Computed values

Q: What does r2SCAN give for interstitial F at the coincidence interface of IrAl(110) with Ta-terminated WC-type TaN(0001) (most stable interstitial site, one solute atom per 1.14 nm², matched at 9:16 surface cells, rotated by 5.9°, TaN strained by -0.4% and -4.2%) (remark: not checked against measurements; an idealized interface, with no sites tried inside the TaN)?
A: The E$_{seg}$ relative to a bulk IrAl interstitial site (negative = bound) is -2.90 eV.